DFT results

Within HSE06, substitutional N on the O site in Cs2PuO2Cl4 (space group C2/m) (25% N doping) is found to have a computed E_gap (HOMO-LUMO) of 2.408 eV, a total magnetization of the cell of 3 Bohr magnetons and a maximum local spin moment of 2.258 Bohr magnetons.